At the r²SCAN+D3(BJ) level, monoclinic In₄TeSe₂S [Pm] shows an a of 7.018 angstrom, a b-axis lattice constant of 4.066 angstrom and a unit cell dimension c of 17.11 angstrom.

According to DFT-r2SCAN, the point defect Ir(Ta) in anti-CdI2-type Ta₂C (8.33% Ir substitution) has an a of 3.110 angstrom, a unit cell dimension c of 4.873 angstrom, a mean dopant–neighbour distance over the 3 closest atoms of 2.238 angstrom and a change in cell volume per atom of -1.448 %.

At the HSE06+D3 level, monoclinic Sb₆Se₂Te₇ [Cm] shows an a of 20.46 angstrom, a b-axis lattice constant of 4.199 angstrom, a unit cell dimension c of 14.05 angstrom, a mass per unit volume of 6.345 g/cm3, a ⟨dNN⟩ of 2.950 angstrom and a β angle of the conventional unit cell of 129.4 deg.

At the DFT-r2SCAN level, Ca substituting for Na (site 4 of 4) in Na4MgGe2Se6 [C2] (1 in 8) shows an a of 7.725 angstrom, a b-axis lattice constant of 12.07 angstrom, a unit cell dimension c of 7.147 angstrom, a mean dopant–neighbour distance over the 6 closest atoms of 2.996 angstrom and a change in cell volume per atom of 1.447 %.

At the DFT-PBEsol level, the point defect Ni(Co) (site 4 of 4) in rhombohedral RhCo₃ [R3̄m] (16.7% Ni substitution) shows an a of 2.547 angstrom, a unit cell dimension c of 48.81 angstrom, a mean dopant–neighbour distance over the 12 closest atoms of 2.564 angstrom and a change in cell volume per atom of -0.127 %.

According to r²SCAN+rVV10, the point defect Be(Sb) (next to 3 Se and 3 Te) in rhombohedral Sb₂Se₂Te [R3m] (7.14% Be substitution) has an a of 4.086 angstrom, a unit cell dimension c of 29.80 angstrom, a mean dopant–neighbour distance over the 6 closest atoms of 3.141 angstrom and a change in cell volume per atom of -0.889 %.

According to DFT-r2SCAN, Sb substituting for Fe in FeAl6 [Cmcm] (1 in 4) has an a of 7.596 angstrom, a b-axis lattice constant of 6.631 angstrom, a unit cell dimension c of 8.732 angstrom, a mean dopant–neighbour distance over the 10 closest atoms of 2.882 angstrom and a change in cell volume per atom of 7.454 %.

According to DFT-r2SCAN, wurtzite InN [P63mc] has an a of 3.551 angstrom, a unit cell dimension c of 5.728 angstrom, a mass per unit volume of 6.839 g/cm3, a ⟨dNN⟩ of 2.163 angstrom and a mean N–neighbor distance (4 nearest neighbors) of 2.166 angstrom. Experimentally, it has a = 3.54, c = 5.7 Å and a density of 6.81 g/cm³ (298 K).

According to DFT-r2SCAN, the point defect O(P) (next to 5 Nb and 1 Ta) in monoclinic Ta₂Nb₄As₃P₃ [Cm] (1 in every 9 substituted) has an a of 12.04 angstrom, a b-axis lattice constant of 3.404 angstrom, a unit cell dimension c of 10.06 angstrom, a mean dopant–neighbour distance over the 6 closest atoms of 2.502 angstrom and a change in cell volume per atom of -1.200 %.

According to DFT-r2SCAN, trigonal WSi₂C₃ [P3m1] has an a of 3.096 angstrom and a unit cell dimension c of 8.094 angstrom.

At the DFT-r2SCAN level, tetragonal Ta₂MnOs [P4/mmm] shows an a of 3.099 angstrom, a unit cell dimension c of 6.274 angstrom, a mass per unit volume of 16.73 g/cm3, a ⟨dNN⟩ of 2.670 angstrom and a mean Ta–neighbor distance (14 nearest neighbors) of 2.874 angstrom.

According to DFT-HSE06, the point defect Se(Zn) in chalcopyrite ZnSiAs₂ (1 in every 10 substituted) has an a of 5.689 angstrom, a unit cell dimension c of 10.86 angstrom, a mean dopant–neighbour distance over the 4 closest atoms of 2.724 angstrom and a change in cell volume per atom of 1.379 %.

According to DFT-r2SCAN, B substituting for C (site 3 of 3) in Hf4Ti3C3N4 [R3m] (11.1% B) has an a of 3.169 angstrom, a unit cell dimension c of 53.85 angstrom, a mean dopant–neighbour distance over the 6 closest atoms of 2.242 angstrom and a change in cell volume per atom of 0.559 %.

At the DFT-r2SCAN level, monoclinic Sn₂Cr₃Se₈ [C2/m] shows an a of 13.29 angstrom, a b-axis lattice constant of 7.548 angstrom and a unit cell dimension c of 6.502 angstrom.

According to DFT-HSE06, monoclinic La₂Si₂O₇ [C2/m] has an a of 7.240 angstrom, a b-axis lattice constant of 9.495 angstrom, a unit cell dimension c of 4.787 angstrom, a mass per unit volume of 4.585 g/cm3, a ⟨dNN⟩ of 1.770 angstrom and a β angle of the conventional unit cell of 101.0 deg. Experiment gives La2Si2O7 (type G (pseudo-orthorhombic, P21/n), P21/c) a density of 4.61 g/cm³ (powder, 293 K, pycnometer).

According to DFT-r2SCAN, the point defect Sc(Ir) in B2 IrAl (12.5% Sc substitution) has an a of 3.030 angstrom, a mean dopant–neighbour distance over the 8 closest atoms of 2.682 angstrom and a change in cell volume per atom of 3.778 %.

At the DFT-r2SCAN level, monoclinic Ru₃CoAgAl₅ [Cm] shows an a of 14.52 angstrom, a b-axis lattice constant of 3.101 angstrom and a unit cell dimension c of 6.334 angstrom.

According to DFT-r2SCAN, tetragonal TiAu₈ [I4/mmm] has an a of 8.892 angstrom and a unit cell dimension c of 3.959 angstrom.

At the DFT-HSE06 level, cubic KBaSb [F4̄3m] shows an a of 8.243 angstrom, a mass per unit volume of 3.536 g/cm3, a ⟨dNN⟩ of 3.569 angstrom and a minimum distance between any two atoms of 3.569 angstrom.

According to DFT-r2SCAN, tetragonal TaIr₂Cu [P4/mmm] has an a of 3.999 angstrom and a unit cell dimension c of 3.588 angstrom.

According to DFT-r2SCAN, YPtPdIn [P63mc] has an a of 4.561 angstrom and a unit cell dimension c of 8.961 angstrom.

According to DFT-r2SCAN, the point defect Ge(Ga) in tetragonal PdNiGa [P4/nmm] (1 in every 8 substituted) has an a of 3.535 angstrom, a unit cell dimension c of 6.418 angstrom, a mean dopant–neighbour distance over the 9 closest atoms of 2.481 angstrom and a change in cell volume per atom of 0.016 %.

At the DFT-r2SCAN level, Ga substituting for Sn in MnCo2Sn [Fm-3m] (1 in 8) shows an a of 5.920 angstrom, a mean dopant–neighbour distance over the 8 closest atoms of 2.503 angstrom and a change in cell volume per atom of -1.532 %.

According to DFT-PBEsol, MnRuCoSn [F-43m] has an a of 6.046 angstrom.

According to DFT-r2SCAN, tetragonal Pd₂AuGa₂ [P4/mbm] has an a of 7.165 angstrom and a unit cell dimension c of 2.994 angstrom.

At the DFT-PBEsol level, tetragonal In₄AlP₄Sb [I4̄m2] shows an a of 4.185 angstrom, a unit cell dimension c of 29.57 angstrom, a mass per unit volume of 4.693 g/cm3, a ⟨dNN⟩ of 2.532 angstrom and a minimum distance between any two atoms of 2.420 angstrom.

According to DFT-HSE06, the point defect Ga(In) in trigonal BaInSnH [P3m1] (25% Ga substitution) has an a of 4.717 angstrom, a unit cell dimension c of 5.423 angstrom, an avg. dopant–NN distance of 1.726 angstrom and a change in cell volume per atom of -2.344 %.

At the DFT-HSE06 level, the point defect Se(S) (site 1 of 2) in rhombohedral Zn₇S₂Te₅ [R3m] (25% Se substitution) shows an a of 4.222 angstrom, a unit cell dimension c of 72.32 angstrom, a mean dopant–neighbour distance over the 4 closest atoms of 2.525 angstrom and a change in cell volume per atom of 0.930 %.

According to DFT-r2SCAN, SrGa6 [P4/mmm] has an a of 4.346 angstrom.

According to DFT-r2SCAN, orthorhombic SrIrSi₂Ge [Fmm2] has an a of 6.091 angstrom, a b-axis lattice constant of 6.113 angstrom, a unit cell dimension c of 10.14 angstrom, a mass per unit volume of 7.186 g/cm3, a ⟨dNN⟩ of 2.565 angstrom and a mean Ge NN distance of 2.484 angstrom.

At the DFT-r2SCAN level, tetragonal TaZn₂Ga₄ [I4/mmm] shows an a of 5.529 angstrom and a unit cell dimension c of 7.652 angstrom.

According to DFT-r2SCAN, Sc8PdCu2 [C2/m] has an a of 16.01 angstrom, a b-axis lattice constant of 4.736 angstrom, a unit cell dimension c of 6.320 angstrom, a mass per unit volume of 4.355 g/cm3, a ⟨dNN⟩ of 2.622 angstrom and a β angle of the conventional unit cell of 109.2 deg.